Compound, Space group, Case, Method, Remark, ω_max(Γ) [cm^-1]
Nb3Ru intermetallic, No. 71, -, r2SCAN meta-GGA, without LO-TO splitting, 263
SnB2TiS6, No. 148, "under biaxial strain of +1% in the (0001) plane, other dimensions fixed", DFT (PBEsol), without LO-TO splitting, 801